Computed values

Crystal; Space group; System; Method; Remark; Density of states within about 0.2 eV of the Fermi level [states/eV per atom]
SrIrIn2(0 0 1) slab; No. 63; 16.1 Å thick film; DFT-PBEsol; -; 0.529
RhZn2Ga(0001) slab; No. 194; 4.0 Å thick film; optB88-vdW; doubtful; 0.549
Ba4CuZn; P4/mmm; (110) surface, 11.3 Å film; r2SCAN+rVV10+SOC; -; 1.023
MgCoAs; Pnma; (010) surface, 3.9 Å film; DFT (r2SCAN); -; 0.670